Calculated properties

r2SCAN with half a core hole gives an O atom (neighbours Ga at 1.81 Å (which has 4 O), Zn at 1.93 Å (4 O), Zn at 2.00 Å (4 O)) in a-InGaZnO4 (defect-free, quenched sample 7, 1 eV broadening, energy scale calibrated to ZnO's measured peak) (remark: not checked against measurements; a learned potential made the glass) an O K-edge XAS peak cross-section (1st of 2 peaks) of 1.14 Mb and an O K-edge XANES peak height (absolute cross section, 2nd of 2 peaks) of 0.48 Mb.